First-principles data

ordered Sc0.25Al0.75N in P3m1 (biaxial ε_∥ = +0.5%, (0001) plane) was studied in r2SCAN meta-GGA, where its strain-induced change in total energy equals 0.591 meV/atom and its average in-plane stress (tensile positive) equals 1.801 GPa. Within r2SCAN meta-GGA, Cd2HgSeTe2 in P3m1 is found to have a formation energy per atom of -0.5 eV atom⁻¹.